Simulation summary

We ran PBEsol on LiMgFeO$_3$ (Imm2) (ε_[001] = +1.5%, uniaxial) (remark: doubtful: it relaxed to a cell whose proportions differ from the given one's by over 8%) and found that its hole mass (harmonic mean over directions) is 1.549 m_e, its largest spin moment on one atom is 3.808 μB, its energy relative to the unstrained cell is 1.151 meV/atom and its uniaxial stress, positive in tension is 3.024 GPa. When 1:2 ordered perovskite barium magnesium tantalate is calculated with HLE17 (remark: doubtful), the hole mass (harmonic mean over directions) is 1.554 m_e. We ran LDA on Na$_2$ScPSe$_2$S$_2$ (P2/m) and found that its hole mass (harmonic mean over directions) is 0.322 m_e. We ran PBEsol+D3(BJ) on Cs$_2$Rb$_2$AgAuP$_2$ (C2) and found that its hole mass (harmonic mean over directions) is 1.604 m_e. We ran SCAN+rVV10 on Na$_3$Ca$_3$Sb$_2$Bi (P-62m) and found that its hole mass (harmonic mean over directions) is 0.304 m_e. When Ba$_2$Ag$_2$Te$_2$Se (C2/m) is calculated with vdW-DF-cx (remark: doubtful), the hole mass (harmonic mean over directions) is 0.384 m_e. When K$_2$SI$_3$Br$_3$ (Fmm2) is calculated with WC (remark: doubtful), the hole mass (harmonic mean over directions) is 0.778 m_e. We ran r2SCAN+rVV10 on GaBN$_2$ (Aem2) (P = 4 GPa) (remark: doubtful) and found that its hole mass (harmonic mean over directions) is 1.000 m_e. When Rb$_3$NbO$_4$ (I-42m) (+1.5% biaxial strain parallel to (100)) is calculated with PBEsol, the hole mass (harmonic mean over directions) is 3.431 m_e, the energy relative to the unstrained cell is 1.113 meV/atom and the mean in-plane stress, positive in tension is 0.532 GPa. When BiInS3 (R3m) (on the lattice of BiInSe3) is calculated with HISS+SOC (remark: doubtful), the hole mass (harmonic mean over directions) is 0.956 m_e. When YRhZn$_4$ (F-43m) is calculated with PBEsol, the hole mass (harmonic mean over directions) is 0.138 m_e and the median energy of the optical transitions is 2.045 eV. We ran LDA on YGaN$_2$ (P3m1) and found that its hole mass (harmonic mean over directions) is 2.056 m_e.